Y6RuRh5 (Cmmm) by r2SCAN+SOC (remark: doubtful: it includes the strain energy of another functional's geometry) → heat of formation -0.81 eV per atom
PtTe (R-3m) by LDA (VWN) → electronic DOS in a window of about ±0.4 eV centered on the Fermi energy 0.466 states/eV per atom
NbIrCo4 (F-43m), neutral N interstitial, 24-atom cell by DFT (LDA) → electronic DOS in a window of about ±0.4 eV centered on the Fermi energy 1.521 states/eV per atom, near-EF spin polarization -31.65 %, cell spin magnetic moment 13.6 Bohr magnetons, maximum atom-resolved spin moment 1.038 Bohr magnetons
TiSe2 (C2/m), Ta substituting for Ti, 1 in 12 by HSE06+D3(BJ) → electronic DOS in a window of about ±0.4 eV centered on the Fermi energy 0.235 states/eV per atom
Ba₄GeTeIBr (P2/m) by DFT-r2SCAN (remark: doubtful: the gap is so narrow that the bands may be inverted) → conduction-band effective mass 0.36 m_0
In₄ZnMg₃As₄Se₄ (R3m) by PET-OMat-S (machine-learned potential) → heat of formation -0.62 eV per atom
HRhS₂ (Pmn2₁), 2D sheet, 3 monolayers by TPSS → electron affinity 4.76 eV
Al₂NiCo₃Ir₂ (Pmmm) by DFT-PBEsol → net spin moment 0.63 μ_B/atom
AgK₂Cs₃Sb₂(112̄0) slab (R3̄m), slab thickness = 9.3 Å by DFT-r2SCAN → ionisation energy 2.56 eV
CoB2SnO6 (R-3), N substituting for O, 1 in 18 by r2SCAN+rVV10 → cell spin magnetic moment 10 Bohr magnetons, maximum atom-resolved spin moment 2.834 Bohr magnetons
ordered Si₀.₅Sn₀.₃₇₅Ge₀.₁₂₅ (P4̄3m), Ga(Si), Ga doping level: 12.5% by DFT (LDA) → electronic DOS in a window of about ±0.4 eV centered on the Fermi energy 0.179 states/eV per atom
MoW₂Ge₂Si₄ (I4mm), neutral V(Mo), 36-atom cell, chemical potentials of the pure elements by r2SCAN+SOC (remark: doubtful: it includes the strain energy of another functional's geometry) → formation energy 3.62 eV
Ni₅Rh₂Ir (I4/mmm) by DFT (LDA) (remark: doubtful: it includes the strain energy of another functional's geometry) → heat of formation 0.10 eV per atom
Zn₄AgSr₅ (P4/mmm) by PET-OMAD-S (machine-learned potential) → heat of formation -0.17 eV per atom
Al₃GaInSb₅ (P1), Hg(Al) (site 3 of 3), 1 out of 9 by DFT-HSE06 → calculated max. energy gap near EF 1.009 eV, calculated ε(lowest unoccupied) − ε(highest occupied) 0.000 eV
InScY₂N₄ (Pmm2) by r2SCAN+D3(BJ) → conduction-band effective mass 0.31 m_0
InAl₃GaBP₆ (Cm) by DFT-HSE06 → volume per atom 19.6 Å³ per atom
CoMoSi(110) slab (F4̄3m), slab thickness = 3.9 Å by DFT (LDA) → E_vac − EF 4.68 eV
MgLa3Y2 (P4/mmm), (101) surface, 10.6 Å film by TASK → electronic DOS in a window of about ±0.2 eV centered on the Fermi energy 1.126 states/eV per atom
WTa₂B₂, slab model of the (100) surface, ≈12-Å-thick layer, indices in the ordered crystal's lattice basis by DFT-r2SCAN → electronic DOS in a window of about ±0.2 eV centered on the Fermi energy 0.432 states/eV per atom
SnInAu (P6₃mc), Li(Au), 1 out of 8 by DFT-HSE06 → electronic DOS in a window of about ±0.4 eV centered on the Fermi energy 0.349 states/eV per atom
Y₂H₂ClI₃ (P3m1), neutral V(Y) (site 1 of 2), 32 atoms/cell by HSE06+D3(BJ) (remark: doubtful) → cell spin magnetic moment 1 Bohr magnetons
GaNiPt₂ (P4/mmm) by DFT-HSE06 → electronic DOS in a window of about ±0.4 eV centered on the Fermi energy 0.618 states/eV per atom
Sc4Ag2ZnGa (R-3m) by r2SCAN+SOC → electronic DOS in a window of about ±0.4 eV centered on the Fermi energy 0.779 states/eV per atom
Ag₃Cu₂Rh₄ (Immm) by DFT-r2SCAN → optical reflectivity at a wavelength of 589 nm 68.19 %, real part of the complex refractive index at 589 nm 2.836, imaginary part of the refractive index at 589 nm 4.577, real part of the complex refractive index at 193 nm 0.905, imaginary part of the refractive index at 193 nm 1.668
AlInV₄C₂ (P6̄m2), neutral Al(V) (site 2 of 2), 32 atoms/cell by DFT (LDA) → electronic DOS in a window of about ±0.4 eV centered on the Fermi energy 0.575 states/eV per atom
ZnGeH₆ (R3̄) by MS-B86bl → electronic DOS in a window of about ±0.4 eV centered on the Fermi energy 0.097 states/eV per atom
In₈Zn (I4/mmm) by PET-OMAD-S (machine-learned potential) → softest optical mode frequency at q = 0 (negative if unstable) 27.07 cm-1
PbBa₃O₅ (P4̄3m) by DFT-HSE06 → calculated band gap 1.93 eV
W3MoSe6Te2 (Cm), Cl substituting for Te, 1 in 4 by DFT-HSE06 (remark: doubtful: it includes the strain energy of another functional's geometry) → ΔE_sub 0.26 eV
α-Ga2O3 (R-3c), (0001) surface, 9.0 Å film by DFT-PBEsol → ionisation energy 6.94 eV
InNb (I4/mmm), neutral V(Nb), 24-atom supercell, Nb-rich conditions by DFT-PBEsol → formation energy 1.71 eV